compound	symmetry	functional	result
rhombohedral RbSnBr<sub>3</sub>	R3c	r2SCAN+rVV10	static dielectric constant 18.2
orthorhombic GeBr<sub>2</sub>	Pnnm	r2SCAN	electron mass in the lightest direction 0.27 mₑ; electron mass in the heaviest direction 1.06 mₑ; density-of-states mass of the electrons 1.08 mₑ; electrons' distance to the next band at their edge 0.00 eV; electrons' least distance to the next band, among the states near their edge 0.00 eV; hole mass in the lightest direction 0.54 mₑ
trigonal Ag<sub>2</sub>Al<sub>3</sub>	P-3m1	r2SCAN	density 5.59 g/cm³; energy above competing phases 88 meV/atom; cohesive energy 3.25 eV/atom; states at Fermi level 0.26 per eV per atom
rhombohedral YAc<sub>2</sub>ScO<sub>6</sub>	R3	G0W0@r2SCAN (with r2SCAN's spin-orbit coupling added)	calculated least direct gap by G0W0 with spin-orbit coupling 6.30 eV; calculated excess of the least direct gap over the band gap by G0W0 with spin-orbit coupling 0.00 eV
monoclinic LuWSe<sub>2</sub>Br<sub>3</sub>	C2	HSE06	calculated least direct gap 1.86 eV
tetragonal Li<sub>2</sub>SiP<sub>2</sub>	P-4m2	r2SCAN	calculated band gap 0.00 eV
rhombohedral LiIr	R3m	PBEsol	resistivity at 300 K of a square wire 8 nm wide, with spin-orbit coupling 15.7 μΩ cm
monoclinic LiSc(CN<sub>2</sub>)<sub>2</sub>	C2/m	r2SCAN	electronic permittivity 4.16